Simulation summary

Crystal & Space group & Method & Result \\
\hline
orthorhombic In$_4$BaSe$_7$ & Pmn2$_1$, #31 & r2SCAN+rVV10 & mass per unit volume 5.34 g/cm^3; energy above the convex hull of competing phases 33 meV atom⁻¹; E$_{coh}$ per atom 3.61 eV/atom \\
La3Pt4 & R-3 & r2SCAN & mass per unit volume 12.17 g/cm^3; energy above the convex hull of competing phases -3 meV atom⁻¹; E$_{coh}$ per atom 6.16 eV/atom; Fermi-level density of states 0.46 per eV per atom \\